Q: What does rev-vdW-DF2 give for Ta2MoS2Se4 in P3m1?
A: The density of states within about 0.2 eV of the Fermi energy is 0.550 states/eV per atom.

Q: What does r2SCAN give for BiInPd$_{4}$Sb$_{2}$ in P1?
A: The computed band gap is 0.00 eV.

Q: What does r2SCAN give for AlKTe$_{2}$ in P4$_{2}$/m?
A: The m$_{e}$* is 0.72 m_0.

Q: What does PET-OMat-S (machine-learned potential) give for Au$_{2}$LiP$_{2}$Yb in P$\bar{3}$m1?
A: The c$_{44}$ is 5.77 GPa, the Poisson's ratio (Voigt–Reuss–Hill average) is 0.368, the longitudinal wave velocity of the polycrystalline aggregate is 2.890 km/s, the S-wave velocity of the polycrystalline material is 1.322 km/s and the Debye temperature from elastic wave velocities is 168.1 K.